First-principles data

Within GGA-PBEsol, a slab model of the (010) surface of Mn$_2$Rh$_3$Ge (thickness t ≈ 13 Å (ordered-cell indices), Cr substitution at the outermost Mn sites) is found to have a net spin moment of 1.32 Bohr magnetons per atom.